Calculated properties

With LAK on r2SCAN geometries, we obtain for an O atom (bonded to 2 In and 1 Zn; 3.03 Å from the defect) at an O vacancy holding one H (charge +1; as H on metal; the missing O was bonded to 2 In and 1 Ga; nearest metals Ga at 1.8 Å, In at 2.0 Å, In at 2.4 Å, Zn at 3.2 Å and Zn at 3.3 Å) in amorphous InGaZnO$_4$ quenched at 3 K/ps (remark: such values missed their lab check; a learned potential made the glass) an electric quadrupole coupling constant C_Q of the O-17 nucleus of 5.38 MHz.